Calculated properties

compound, symmetry, case, method, ionization potential (IP) [eV]
NaAlO2, Pna21, (110) surface, r²SCAN, 4.0